Crystal	Space group	Method	Result
orthorhombic W6Mo2Cr	No. 69	r2SCAN meta-GGA	states at the Fermi level 0.46 per eV per atom
YPd2Sn	Fm-3m	r2SCAN meta-GGA	mean Bader charge (Y) 1.72 e; mean Bader charge (Pd) -0.87 e; mean Bader charge (Sn) 0.02 e
Sc6Mg2C	Fm-3m	r2SCAN meta-GGA	absorption of a small sphere in water (400 to 700 nm) 23 μm²/μm³; absorption of a small sphere in water (700 to 1350 nm) 6.3 μm²/μm³
ZrNbAs	I4/mmm	r2SCAN meta-GGA	interband ε2 (0.5 eV) 45; interband ε2 (0.75 eV) 37; interband ε2 (1 eV) 37; interband ε2 (1.25 eV) 28; interband ε2 (1.5 eV) 27; interband ε2 (2 eV) 22
tetragonal Mn2RhPt	No. 123	r2SCAN meta-GGA	states at the Fermi level per eV per atom of its element (Mn 3d) 0.49; states at the Fermi level per eV per atom of its element (Rh 4d) 1.45; states at the Fermi level per eV per atom of its element (Pt 5d) 0.66
orthorhombic MgIrCu	No. 74	r2SCAN meta-GGA	log moment slope with log volume 1.95; hydrostatic bulk modulus 153 GPa
rhombohedral Rb3NpSb3Se8	No. 166	r²SCAN+rVV10	formation energy -0.95 eV/atom
orthorhombic Mg2NiZn2	No. 72	r2SCAN meta-GGA	mean Bader basin volume (Mg) 7.3 Å³; mean Bader basin volume (Ni) 18.4 Å³; mean Bader basin volume (Zn) 23.9 Å³